MACE-MPA-0 (machine-learned potential) predicts that the (100) surface of Fe10Si (C2/m) (5.0 Å film) has a surface energy of 2.79 J/m2.
PBEsol gives the triclinic CdLiBO3 (001) surface (P-1) (thickness t = 5.5 Å) an ionisation energy of 6.01 eV.
r2SCAN+D3(BJ)-ATM gives the (100) surface of CrB-type ScSi (Cmcm) (4.0 Å film) a DOS within ~0.2 eV of E_F of 0.622 states/eV per atom.
PBEsol predicts that a neutral Ce_{i} center in tetragonal Al3PdCe (supercell of 25 atoms) (remark: doubtful: the average over energy may be far from the value at the Fermi level itself, and can even change the other way) has a DOS within ~0.4 eV of E_F of 1.918 states/eV per atom and a near-E_F spin polarization of -3.04 %.
HISS gives the orthorhombic Ga2BN2P (100) surface (Imm2) (thickness t = 6.4 Å) a calculated E_g of 3.23 eV.
SevenNet-l3i5+D3(BJ) (machine-learned potential) gives monoclinic Zn2Mg3CdTe6 (Cm) a ΔH_f of -0.59 eV atom⁻¹.
HSE06 predicts that a Ca_{Hf} center in monoclinic HfSi2 (C2/c) (sublattice concentration 1/10) has a DOS within ~0.4 eV of E_F of 0.155 states/eV per atom.
r2SCAN gives a neutral Se_{i} center in orthorhombic ZnHg4Se2Te3 (Imm2) (30-atom supercell, referenced to the pure elements) (remark: doubtful: it includes the strain energy of another functional's geometry) an energy of formation of 1.14 eV.
r2SCAN predicts that the (010) surface of CaZn2AlSi (Imm2) (12.3 Å film) (remark: doubtful) has a DOS within ~0.2 eV of E_F of 0.294 states/eV per atom.
vdW-DF3-opt1 predicts that a Se_{Te} center in rhombohedral Sc2GeTe (R3m) (sublattice concentration 1/7) has a DOS within ~0.4 eV of E_F of 0.370 states/eV per atom.
r2SCAN+D3(BJ) predicts that tetragonal Al2GaN3 (I-4m2) has a ΔH_f of -1.33 eV atom⁻¹.
HSE12 predicts that the rhombohedral PdPt2Co (11-20) surface (R-3m) (thickness t = 6.8 Å) has a DOS within ~0.2 eV of E_F of 0.258 states/eV per atom, a near-E_F spin polarization of -18.30 % and a max. atomic spin moment m_s of 2.549 Bohr magnetons.